Within PBEsol on HSE06 geometries, the complex formed by calcium incorporated on the hafnium sublattice and tin incorporated on the hafnium sublattice in monoclinic HfO<sub>2</sub> (P2<sub>1</sub>/c) (charge -1, spin 1/2, about C1 symmetry, nucleus: Hf with 7 O at 2.03 to 2.28 Å, 3.84 Å from the atom with the most spin) (remark: this charge is never the stable one; the isotropic part lacks core polarization) is found to have an isotropic component of the ¹⁷⁷Hf hyperfine tensor of -5.75 MHz and a dipolar ¹⁷⁷Hf hyperfine coupling constant T (A∥ = a<sub>iso</sub> + 2T) of 1.95 MHz.